crystal, symmetry, theory, result
VWSi2, "Pm, No. 6", PBEsol, density 8.95 g/cm³; states at Fermi level 0.62 per eV per atom
VWCr2, "Cmmm, No. 65", r2SCAN, volume 13.6 Å³ per atom
Ir3In3B, "P-62m, No. 189", r2SCAN+rVV10, calculated band gap 0.00 eV
Zr5Al3C2, "Pmma, No. 51", r2SCAN, net magnetic moment 0.00 μB per atom
Zr2P4O11F6, C2/m, r2SCAN+rVV10, bulk modulus 29 GPa
Na2ZrS3, "C2/m, No. 12", r2SCANh, calculated least direct gap 2.90 eV; density 3.08 g/cm³
Hf2Mn3Ge, "R-3m, No. 166", r2SCAN, largest atomic moment 3.01 μB; magnetisation 0.20 T; size of the spin polarisation at Fermi level 18 %; lead of parallel spins over the best other order -61 meV per magnetic atom
Ba2Sc2Se5, Cmc21, r2SCAN, volume 28.6 Å³ per atom